crystal & symmetry & system & functional & remark & result \\
\hline
HfTi3Si4 & Pmc21 & - & r²SCAN & - & density of electronic states g(E) within roughly 0.4 eV on either side of the Fermi level 0.351 states/eV per atom \\
CaLaS2 & P4/mmm & (110) surface, 17.2 Å film & WC & - & density of electronic states g(E) within roughly 0.2 eV on either side of the Fermi level 0.329 states/eV per atom \\
Ca2CoPtN & P4/mmm & neutral Co vacancy, 30-atom cell & PBEsol & doubtful & density of electronic states g(E) within roughly 0.4 eV on either side of the Fermi level 0.418 states/eV per atom; spin polarisation near the Fermi level -2.62 %; net spin magnetisation per cell 1.865 μB; largest local magnetic moment (spin contribution) 1.007 μB \\
Ta$_8$Ru & No. 139 & - & MACE-MPA-0 (machine-learned potential) & - & E$_{form}$ -0.14 eV per atom \\